DFT (PBEsol) predicts that La-substituted m-phase ZrO2 (P21/c) with a La cation fraction of 6.25% and a compensating O-vacancy fraction of 1.56% (clamped to the polar phase's (001) plane at 0% biaxial strain, in its own lowest orientation, one quasi-random Zr30La2O63 cell) (remark: not checked against measurements) has a minimum pseudocubic lattice parameter of 5.076 Å, an intermediate pseudocubic lattice parameter of 5.284 Å and a longest pseudocubic axis of 5.302 Å.
DFT (LDA) gives polar orthorhombic (Pca21) ZrO2 with Ba on 3.12% of the cation sites and compensating vacancies on 1.56% of the O sites (clamped to the polar phase's (111) plane at -3% biaxial strain, in its own lowest orientation, one quasi-random Zr31BaO63 cell) (remark: not checked against measurements) a minimum pseudocubic lattice parameter of 4.966 Å, an intermediate pseudocubic lattice parameter of 4.998 Å and a longest pseudocubic axis of 5.167 Å.
DFT (PBEsol) gives scandium- and fluorine-doped Hf0.5Zr0.5O2 in the nonpolar Pbcn o-phase (6.25% of cation sites and 3.12% of anion sites, respectively) (stress-free, one quasi-random Hf15Zr15Sc2O62F2 cell) (remark: not checked against measurements) a minimum pseudocubic lattice parameter of 4.940 Å, an intermediate pseudocubic lattice parameter of 5.205 Å and a longest pseudocubic axis of 5.698 Å.
DFT (PBEsol) gives P42/nmc-phase Hf0.5Zr0.5O2 whose cation sites are 12.5% Al and whose O sites are 3.12% vacant, the vacancies compensating the dopant (stress-free, one quasi-random Hf14Zr14Al4O62 cell) (remark: not checked against measurements; the tetragonal cell is distorted, and is tetragonal only on average) a minimum pseudocubic lattice parameter of 5.026 Å, an intermediate pseudocubic lattice parameter of 5.055 Å and a longest pseudocubic axis of 5.129 Å.
r²SCAN+rVV10 gives P42/nmc-phase ZrO2 whose cation sites are 3.12% Zn and whose O sites are 1.56% vacant, the vacancies compensating the dopant (clamped to the polar phase's (111) plane at -2% biaxial strain, in its own lowest orientation, one quasi-random Zr31ZnO63 cell) (remark: not checked against measurements) a minimum pseudocubic lattice parameter of 5.068 Å, an intermediate pseudocubic lattice parameter of 5.070 Å and a longest pseudocubic axis of 5.196 Å.
DFT (PBEsol) gives tetragonal (P42/nmc) Hf0.5Zr0.5O2 with Ti on 9.38% of the cation sites (stress-free, one quasi-random Zr15Hf14Ti3O64 cell) (remark: not checked against measurements) a minimum pseudocubic lattice parameter of 5.039 Å, an intermediate pseudocubic lattice parameter of 5.072 Å and a longest pseudocubic axis of 5.206 Å.
DFT (r2SCAN) predicts that Gd-substituted m-phase Hf0.25Zr0.75O2 (P21/c) with a Gd cation fraction of 12.5% and a compensating O-vacancy fraction of 3.12% (stress-free, one quasi-random Zr21Hf7Gd4O62 cell) (remark: not checked against measurements) has a minimum pseudocubic lattice parameter of 5.195 Å, an intermediate pseudocubic lattice parameter of 5.244 Å and a longest pseudocubic axis of 5.351 Å.
DFT (LDA) predicts that monoclinic (P21/c) HfO2 with Al on 6.25% of the cation sites and Nb on 6.25% of the cation sites (clamped to the polar phase's (001) plane at -2% biaxial strain, in its own lowest orientation, one quasi-random Hf28Al2Nb2O64 cell) (remark: not checked against measurements) has a minimum pseudocubic lattice parameter of 4.842 Å, an intermediate pseudocubic lattice parameter of 5.075 Å and a longest pseudocubic axis of 5.268 Å.